Computed values

r2SCAN run on NaMnVF6 (space group P312) (remark: doubtful) finished: mean electron mass = 9.15 m_e
TASK run on carbon diselenide (CSe2) (space group #60) (remark: doubtful) finished: mean electron mass = 1.68 m_e
BLYP run on Rb2SnSeTe (space group #11) finished: mean electron mass = 0.38 m_e
r2SCAN run on ScCr2AlO6 (space group #146) finished: mean electron mass = 2.22 m_e